crystal & functional & remark & result \\
\hline
Os (0001) on corundum-type Al2O3 (01−12) & r2SCAN+rVV10 with HSE06 band edges & - & φBn 4.33 eV \\
C2/m As2Te3(100) on Pnma LaYO3(110) & r2SCAN+rVV10 with HSE06 band edges & - & VBO (As2Te3 − LaYO3) 1.69 eV; CBO (As2Te3 − LaYO3) -4.01 eV \\
ZrCr2 on H-terminated diamond(111) & r2SCAN & - & interfacial energy γ 0.96 J/m2 \\
I4/mcm W5Si3 (110)/Pm-3m CsBr (110) interface & r2SCAN+rVV10 & this method failed a lab check: work of separation & interfacial work of separation 0.60 J/m2 \\
P213 CoSi(100) on P42/mmc PtS(101) & r2SCAN+rVV10 with HSE06 band edges & this method failed a lab check: a barrier's change between two metals on one substrate & φBn 0.75 eV; φBp 0.82 eV \\
P6_3/mmc BN (0001)/C2/m Ga4GeO8 (20-1) interface & r2SCAN+rVV10 & - & interfacial work of separation 0.21 J/m2; smallest cross-interface atomic separation 2.74 angstrom; interface dipole -0.07 eV \\
I4/mcm CoSn2 (101)/Immm RbO (011) interface & r2SCAN+rVV10 & this method failed a lab check: work of separation & interfacial work of separation 0.38 J/m2 \\
Ag(111) on ZnTiO3(10−14) (ilmenite structure) & r2SCAN+rVV10 & this method failed a lab check: a work of adhesion's change between two substrates & interfacial work of separation 0.78 J/m2; work of adhesion Wad (at most 2γ_metal) 0.78 J/m2; angle of contact 112 deg \\